DFT results

crystal  space group  case  method  result
orthorhombic Al2NiLu  Cmcm  geometry optimized at the r²SCAN level, axis convention a < c < b  r2SCAN+SOC  ballistic conductance per area (across the (001) plane) 0.321 ×10¹⁵ S/m²; ballistic conductance per area (across the (100) plane) 0.551 ×10¹⁵ S/m²; ballistic conductance per area (across the (010) plane) 0.372 ×10¹⁵ S/m²; ballistic conductance per area (across the (110) plane) 0.545 ×10¹⁵ S/m²; ballistic conductance per area (across the (101) plane) 0.504 ×10¹⁵ S/m²; ballistic conductance per area (across the (011) plane) 0.379 ×10¹⁵ S/m²
tetragonal Ir4Ba3Ge16  I4/mmm  r2SCAN lattice parameters and atomic positions  r²SCAN  ballistic conductance per area (across the (001) plane) 0.251 ×10¹⁵ S/m²; ballistic conductance per area (across the (100) plane) 0.327 ×10¹⁵ S/m²; ballistic conductance per area (across the (110) plane) 0.323 ×10¹⁵ S/m²; ballistic conductance per area (across the (101) plane) 0.324 ×10¹⁵ S/m²; ballistic conductance per area (across the (111) plane) 0.321 ×10¹⁵ S/m²